DFT results

tetragonal VHf2Ge2 in P4/mbm, #127 by r²SCAN+SOC → calculated band-gap energy 0.00 eV
tetragonal beta-bismuth trioxide, +1% [110] uniaxial strain, lateral dimensions fixed by PBEsol → calculated band-gap energy 1.40 eV [observed: unstrained Bi2O3 (β, P-421c): band gap 2.58 eV (indirect)]